monoclinic AgCdBS3 (No. 9), (110)-oriented surface | r2SCAN+rVV10 (remark: perhaps lowered by a distortion) | surface energy σ 0.7 J m⁻²
orthorhombic Sb2O(SeO3)2 (No. 44), (100)-oriented surface | r2SCAN+rVV10 | surface energy σ 0.1 J m⁻²
rhombohedral Pb2FeOsO6 (No. 146), (01-12)-oriented surface | r2SCAN | surface energy σ 0.9 J m⁻²
trigonal Sb2As (No. 164), (10-10)-oriented surface | r2SCAN+rVV10 | surface energy σ 0.3 J m⁻²
CuTe2 (P-3m1), (01-11) surface | r2SCAN+rVV10 | surface energy σ 0.4 J m⁻²
triclinic Cd2ZnGaSi2As5S (No. 1), (010)-oriented surface | r2SCAN | surface energy σ 0.7 J m⁻²
tetragonal LiGa2SbTe2 (No. 119), (101)-oriented surface | r2SCAN+rVV10 (remark: may be polar) | surface energy σ 0.6 J m⁻²
LuScO3 (R-3), (0001) surface | r2SCAN+rVV10 | surface energy σ 1.9 J m⁻²
Y2Sc4O9 (P63cm), (21-30) surface | r2SCAN | surface energy σ 1.2 J m⁻²
tetragonal AgCl2 (No. 141), (213)-oriented surface | r2SCAN+rVV10 | surface energy σ 0.3 J m⁻²
monoclinic Ag2Sn2Te3 (No. 14), (10-1)-oriented surface | r2SCAN+rVV10 (remark: perhaps lowered by a distortion) | surface energy σ 0.4 J m⁻²
trigonal Ba2Pb(TeO3)3 (No. 143), (11-20)-oriented surface | r2SCAN+rVV10 | surface energy σ 0.3 J m⁻²